Computed values

compound, symmetry, functional, bulk modulus [GPa]
In5Sb6, P-3m1, r²SCAN+rVV10, 44
Pb2PoS, P63/mmc, r2SCAN meta-GGA, 46
Na2BeO2, C2/m, r2SCAN meta-GGA, 45
Li6Ta4Mn5H30, I-4, r2SCAN meta-GGA, 102